Computed values

TaC (Fm$\bar{3}$m), Co diffusion by exchange with a vacancy, on the C sublattice, in a pair with one C vacancy by PBEsol on r2SCAN geometries (remark: not checked against measurements) -> solute-vacancy binding energy (positive if they attract) 0.08 eV
WSi$_{2}$ (I4/mmm), Cu diffusion by exchange with a vacancy, on the W sublattice, in a pair with one W vacancy by DFT (r2SCAN) (remark: not checked against measurements; may not be converged with the cell's size) -> solute-vacancy binding energy (positive if they attract) 0.32 eV
NiAl (Pm$\bar{3}$m), Au diffusion by exchange with a vacancy, on the Al sublattice, in a pair with one Al vacancy by DFT (r2SCAN) (remark: not checked against measurements) -> solute-vacancy binding energy (positive if they attract) 0.34 eV
RuAl (Pm$\bar{3}$m), Co diffusion by exchange with a vacancy, on the Al sublattice, in a pair with one Al vacancy by DFT (r2SCAN) (remark: not checked against measurements; the vacancy wasn't relaxed in its final electronic state) -> solute-vacancy binding energy (positive if they attract) 0.10 eV
HfN (Fm-3m), Co migration by the vacancy mechanism, on Hf's site, paired with a vacancy of Hf by DFT (r2SCAN) (remark: not checked against measurements) -> solute-vacancy binding energy (positive if they attract) 0.04 eV
CuAl$_{2}$ (I4/mcm), Hf diffusion by exchange with a vacancy, on the Al sublattice, in a pair with one Al vacancy by DFT (r2SCAN) (remark: not checked against measurements) -> solute-vacancy binding energy (positive if they attract) 1.15 eV
TiAl$_{3}$ (I4/mmm), Pd diffusion by exchange with a vacancy, on the Al sublattice, in a pair with one Al vacancy by DFT (r2SCAN) (remark: not checked against measurements; the host rearranges differently round the pair and the lone vacancy) -> solute-vacancy binding energy (positive if they attract) 0.38 eV
TiC (Fm$\bar{3}$m), Mn diffusion by exchange with a vacancy, on the C sublattice, in a pair with one C vacancy by RPBE on r2SCAN geometries (remark: not checked against measurements) -> solute-vacancy binding energy (positive if they attract) 0.11 eV
NiSi (Pnma), Fe diffusion by exchange with a vacancy, Ni sublattice, paired with V_Ni, lattice parameters b < a < c by DFT (r2SCAN) (remark: not checked against measurements) -> solute-vacancy binding energy (positive if they attract) 0.06 eV
Mo$_{2}$N (I4$_{1}$/amd), Ni diffusion by exchange with a vacancy, on the Mo sublattice, in a pair with one Mo vacancy by RPBE on r2SCAN geometries (remark: not checked against measurements; the host's order may not be its lowest; the perfect host can distort, which makes this less sure; the ideal crystal is unstable in this method; may not be converged with the cell's size) -> solute-vacancy binding energy (positive if they attract) -0.18 eV
TiN (Fm$\bar{3}$m), Co diffusion by exchange with a vacancy, on the N sublattice, in a pair with one N vacancy by optB86b-vdW on r2SCAN geometries (remark: not checked against measurements) -> solute-vacancy binding energy (positive if they attract) 0.03 eV
TiSi2 (Fddd), Mo migration by the vacancy mechanism, on Ti's site, paired with a vacancy of Ti, axes a < b < c by PBEsol on r2SCAN geometries (remark: not checked against measurements) -> solute-vacancy binding energy (positive if they attract) 0.11 eV